Simulation summary

| compound | method | remark | thermochemical onset at 0 K [eV] |
|---|---|---|---|
| the gas-phase dissociative ionization e⁻ + GaHF → GaF⁺ + H + 2 e⁻ | B2GP-PLYP-D3(BJ)//ωB97X-D3(BJ) | not checked against measurements | 11.31 |